Calculated properties

With r2SCAN, we obtain for an Al_Pb center (site 3 of 5) in ordered PbZr0.6Ti0.4O3 (Cm) (1 out of 5) a net spin moment of the cell of 1 μB and a largest spin moment on one atom of 0.098 μB.
Calculations on a neutral Cu_i center in PtHfSe4 (P-3m1) (supercell size: 24 atoms) with r²SCAN+rVV10 (remark: doubtful) yield a density of states within about 0.4 eV of the Fermi level of 0.182 states/eV per atom.
Calculations on ordered Hf0.5Ti0.5Si2 (Amm2) with PBEsol yield a lattice constant a of 3.597 Å, a lattice constant b of 3.583 Å, a lattice constant c of 13.90 Å, a density of 6.281 g/cm³, a mean distance to the nearest neighbour of 2.520 Å and a shortest distance between two atoms of 2.400 Å.
With r2SCAN, we obtain for Cd substituting for Pb (8-fold site) in Ni3Pb2S2 (R-3m) (1 in 8) a calculated gap between filled and empty levels of 0.000 eV.
Calculations on Ga3AsSb2 (Cmc21) with PBEsol yield an energy of formation of -0.16 eV per atom.
Calculations on a Zn_Ag center in tetragonal InAgSe2 (1 out of 8) with SevenNet-l3i5 (machine-learned potential) yield a substitution energy of -0.71 eV.
With PW91, we obtain for AlBN2(010) (Pmc21) (film thickness 20.1 Å) an electron affinity of 3.21 eV.
Calculations on ZnRbCl3 (P63/mmc) with MACE-MPA-0+D3(BJ) (machine-learned potential) yield an energy of formation of -1.69 eV per atom.
Calculations on AgCo3 (Pm-3m) with EAM (force field) yield a volume of 12.9 Å³ per atom.
With PBEsol+D3, we obtain for AlLiS2 (C2) a volume of 17.7 Å³ per atom.
Calculations on a neutral Sb vacancy (site 1 of 6) in Sb6SeTe8 (P1) (30-atom cell) with PBE+D3(BJ) yield a mean outward shift of the defect site's first shell of neighbours of -0.056 Å and a largest shift of a host atom of 0.243 Å.
Calculations on Ni3IrGe2Si2 (Pm) with LDA yield a density of states within about 0.4 eV of the Fermi level of 0.325 states/eV per atom.
Calculations on a N_O center (site 1 of 4) in CuCdMg4O6 (P2/m) (x_N = 16.7%) with HSEsol yield a calculated widest gap near the Fermi level of 1.046 eV, a calculated gap between filled and empty levels of 0.279 eV and a largest spin moment on one atom of 0.696 μB.
Calculations on ordered Ta0.5Nb0.5C(11-20) (P-6m2) (film thickness 7.6 Å) with PBE yield a mean distance to the nearest neighbour of 2.143 Å, a distance between the film's outermost nuclei of 5.980 Å and a shortest distance between two atoms of 2.033 Å.
With MACE-MPA-0 (machine-learned potential), we obtain for W3VTi2N6 (Imm2) a shear modulus (Hill average) of 159.4 GPa, a Young's modulus (Hill average) of 416.8 GPa, a highest zone-centre vibration of the computed cell of 494.4 cm⁻¹, an energy of mixing from VWN2 and TiWN2 in the Imm2 structure of -0.366 meV/atom, a Poisson's ratio (Hill average) of 0.307 and a longitudinal speed of sound in a polycrystal of 7.128 km/s.
With PW91, we obtain for WGeSi (Amm2) a density of states within about 0.4 eV of the Fermi level of 0.199 states/eV per atom.
Calculations on delta′-Ti2N (I41/amd) with PBE yield a density of states within about 0.2 eV of the Fermi level of 0.422 states/eV per atom.
With r²SCAN+rVV10, we obtain for 2H-SiC(10-10) (P63mc) (slab thickness 13.4 Å, H-passivated) an ionization potential of 5.14 eV.
Calculations on the (010) surface of PtNiGe2 (Pmc21) (11.9 Å film) with PBEsol yield a surface energy of 1.92 J/m².
With PBEsol, we obtain for ordered YAlGe0.5Si0.5(010) (Amm2) (film thickness 4.0 Å) a surface energy of 1.34 J/m².
With r²SCAN+D4, we obtain for a neutral V_As center (site 4 of 4) in ordered Ga0.75Al0.25As (P1) (+1% biaxial strain in the (001) plane (cubic {311}), 32-atom supercell, referenced to the pure elements) (remark: doubtful: it includes the strain energy of another functional's geometry) a defect formation energy of 4.17 eV.
Calculations on ordered Zr0.5Ti0.5O2(001) (P2/c) (film thickness 5.1 Å) with PBEsol yield a surface energy of 1.10 J/m².
Calculations on a Cd_Al center (next to 8 Al and 4 Ga) in ordered Ga0.5Al0.5 (Pm) (1 out of 16) with PW91 (remark: doubtful) yield a density of states within about 0.4 eV of the Fermi level of 0.335 states/eV per atom.
With r2SCAN, we obtain for a Sn_Al center in ordered Ga0.5Al0.5B2N3 (Cm) (1 out of 6) a net spin moment of the cell of 1 μB and a largest spin moment on one atom of 0.193 μB.